Simulation summary

At the PBEsol, harmonic level, α-NaAlO2 shows a lowest optical phonon at Γ (negative if imaginary) by PBEsol of 198 cm⁻¹, a highest phonon at Γ without the LO shift by PBEsol of 665 cm⁻¹, a lowest phonon among the waves that double the cell (negative if imaginary) by PBEsol of 109 cm⁻¹, a most imaginary phonon (negative, or 0 if there is none) by PBEsol of 0 cm⁻¹, a top of the phonon spectrum by PBEsol of 796 cm⁻¹ and a mean phonon frequency by PBEsol of 400 cm⁻¹.